Q: What does r2SCAN with semicore states give for a Zn atom (bonded to 4 O at 1.91 to 2.05 Å) in amorphous InGaZnO4 (cooled at 3 K/ps) (defect-free, quenched sample 2) (remark: such values missed their lab check; a learned potential made the glass)?
A: The zinc-67 quadrupolar coupling C_Q is -18.0 MHz.